Calculated properties

Within DD-PBE0 on HSE06 geometries, an Ag_Si center in Si (charge -1, spin 1, about C3v symmetry, nucleus: Si with 3 Si at 2.32 Å and 1 Ag at 2.41 Å, 2.41 Å from the atom with the most spin) (remark: the ground state is unsure) is found to have a net spin on the atom (in its Voronoi cell) of 0.017 electrons.
Within DD-PBE0 on HSE06 geometries, Mg on Si's site next to P on Si's site in α-quartz SiO2 (P3221) (charge 0, spin 1/2, about C1 symmetry, nucleus: Si with 4 O at 1.60 to 1.65 Å, 1.65 Å from the atom with the most spin) (remark: HSE06, which gave the structure, may spread the hole too far) is found to have a net spin on the atom (in its Voronoi cell) of -0.005 electrons.
Within DD-PBE0 on HSE06 geometries, N on O's site next to N on O's site in monoclinic HfO2 (P21/c) (charge +2, spin 1, on the O site with 3 Hf at a mean 2.08 Å and the O site with 3 Hf at a mean 2.08 Å, about C1 symmetry, nucleus: Hf with 5 O at 2.01 to 2.16 Å and 2 N at 2.22 to 2.35 Å, 2.22 Å from the atom with the most spin) is found to have a net spin on the atom (in its Voronoi cell) of 0.079 electrons.
F on O's site next to interstitial H in monoclinic ZrO2 (P21/c) (charge +1, spin 1/2, on the O site with 3 Zr at a mean 2.09 Å, about C1 symmetry, nucleus: Zr with 6 O at 2.11 to 2.21 Å and 1 F at 2.23 Å, with the most spin) was studied in PBEsol on HSE06 geometries (remark: this charge is never the stable one), where its net spin on the atom (in its Voronoi cell) equals 0.298 electrons.
Within HSE06, C on Si's site next to interstitial O in beta-Si3N4 (P63/m) (charge -1, spin 1/2, about C1 symmetry, nucleus: Si with 4 N at 1.71 to 1.75 Å, 1.71 Å from the atom with the most spin) (remark: this charge is never the stable one) is found to have a net spin on the atom (in its Voronoi cell) of 0.008 electrons, a net s spin on the atom (in its PAW sphere) of -0.004 electrons, a net p spin on the atom (in its PAW sphere) of -0.006 electrons and a net d spin on the atom (in its PAW sphere) of 0.010 electrons.
An Au_Ga center in monoclinic Ga1 In1 O4 Zn1 (P2/m) (Ga and Zn ordered in rows, charge +1, spin 1/2, about Cs symmetry, nucleus: Zn with 4 O at 1.95 to 2.00 Å, 2.0 Å from the atom with the most spin, mean of 2 alike) was studied in r2SCAN on HSE06 geometries, where its net spin on the atom (in its Voronoi cell) equals 0.016 electrons.
Within r2SCAN on HSE06 geometries, Ti on Hf's site in HfZrO4 (Pc) (polar orthorhombic phase, Hf and Zr in alternate (001) planes, charge +1, spin 1/2, about C1 symmetry, nucleus: Zr with 7 O at 2.03 to 2.29 Å, 2.29 Å from the atom with the most spin) (remark: a lower, rearranged state exists) is found to have a net spin on the atom (in its Voronoi cell) of -0.005 electrons.
A C_Al-V_O pair in corundum (Al2O3) (charge 0, spin 1/2, about C1 symmetry, nucleus: Al with 5 O at 1.85 to 2.00 Å and 1 C at 2.23 Å, 2.23 Å from the atom with the most spin) was studied in HSE06 (remark: this charge is never the stable one), where its net spin on the atom (in its Voronoi cell) equals 0.042 electrons, its net s spin on the atom (in its PAW sphere) equals 0.008 electrons, its net p spin on the atom (in its PAW sphere) equals 0.014 electrons and its net d spin on the atom (in its PAW sphere) equals 0.006 electrons.
A P_i center in Ga1 P1 (charge 0, spin 1/2, about Cs symmetry, nucleus: P with 4 Ga at 2.32 to 2.36 Å, 3.79 Å from the atom with the most spin, mean of 2 alike) was studied in HSE06, where its net spin on the atom (in its Voronoi cell) equals 0.016 electrons, its net s spin on the atom (in its PAW sphere) equals 0.002 electrons and its net p spin on the atom (in its PAW sphere) equals 0.008 electrons.
Within r2SCAN on HSE06 geometries, a Cu_Si center in 4H-SiC (4H polytype, charge -2, spin 1/2, on the hexagonal site of Si, about Cs symmetry, nucleus: Si with 4 C at 1.81 to 1.91 Å, 3.08 Å from the atom with the most spin, mean of 2 alike) is found to have a net spin on the atom (in its Voronoi cell) of 0.004 electrons.
A B_Ge-V_Si pair in zincblende Si0.5Ge0.5 (an ordered alloy, charge 0, spin 1/2, about Cs symmetry, nucleus: Ge with 4 Si at 2.40 to 2.41 Å, 3.95 Å from the atom with the most spin, mean of 2 alike) was studied in HSE06, where its net spin on the atom (in its Voronoi cell) equals 0.035 electrons, its net s spin on the atom (in its PAW sphere) equals 0.004 electrons, its net p spin on the atom (in its PAW sphere) equals 0.018 electrons and its net d spin on the atom (in its PAW sphere) equals 0.001 electrons.
Within PBEsol on HSE06 geometries, a vacancy of Si in ZrSiO4 (I41/amd) (charge -3, spin 1/2, about Cs symmetry, nucleus: Zr with 8 O at 1.91 to 2.37 Å, 4.52 Å from the atom with the most spin) (remark: this charge is never the stable one) is found to have a net spin on the atom (in its Voronoi cell) of 0.003 electrons.